DFT results

We ran WC on MnFe3 (P2/m) and found that its density of electronic states g(E) within roughly 0.2 eV on either side of the Fermi level is 1.009 states/eV per atom, its Fermi velocity averaged over the Fermi surface is 2.530 10⁵ m/s, its spin polarization ratio near the Fermi energy is 48.90 % and its largest atomic spin magnetic moment is 2.255 μ_B.

When SnMo2TaSe3S5 (P3m1) is calculated with r2SCAN (remark: doubtful: it includes the strain energy of another functional's geometry), the formation enthalpy is -0.66 eV atom⁻¹.

When PtMoCSn (P3m1) (at 12 GPa) is calculated with RPBE, the calculated E_g is 0.00 eV.

When ReMoS2Te2 (P3m1) is calculated with PBE+D3(BJ), the mass density is 8.316 g/cm3, the avg. NN distance r_NN is 2.506 angstrom, the unit-cell edge length a is 3.284 angstrom, the lattice constant c is 12.86 angstrom and the mean distance between the rhenium site and the 6 closest atoms is 2.571 angstrom.

When GaSc2Y3N6 (P3m1) is calculated with PET-OMAD-S (machine-learned potential), the B_0 is 180 GPa.

When half-Heusler NiHfSi (+3% biaxial strain in the (001) plane) is calculated with LDA, the hole conductivity effective mass (directional harmonic mean) is 0.575 m_e.

We ran PBE on Nb3Mn8Al (P3m1) and found that its formation enthalpy is -0.18 eV atom⁻¹.

We ran RPBE on CaZn3O4 (Pmm2) and found that its highest phonon frequency at q = 0 for the cell used in the calculation is 512.1 cm^-1 and its energy per atom referenced to the I-42m atomic arrangement is 10.53 meV per atom.

When Bi2Ba2Se5 (P-3m1) is calculated with LDA, the hole conductivity effective mass (directional harmonic mean) is 0.430 m_e.

When CSi7 (Pm) is calculated with PBE, the mass density is 2.469 g/cm3, the avg. NN distance r_NN is 2.145 angstrom, the unit-cell edge length a is 6.058 angstrom, the lattice constant b is 3.640 angstrom, the lattice constant c is 6.364 angstrom and the β angle of the conventional unit cell is 90.43 deg.

When Ni2CoSi6 (I4/mmm) (-0.5% biaxial strain in the (110) plane) is calculated with GFN1-xTB (tight binding) (remark: doubtful: it relaxed to a cell whose proportions differ from the given one's by over 8%), the E(ε) − E(0) is 0.153 meV per atom and the ⟨σ_∥⟩ (tension positive) is -0.427 GPa.

When 2H-Si (+1% uniaxial strain along [1-100], other dimensions held) is calculated with LDA, the calculated minimum direct band gap is 0.954 eV. In experiments on unstrained Si (phase not stated), the smallest direct gap is 3.4 eV (4.2 K, at Γ point).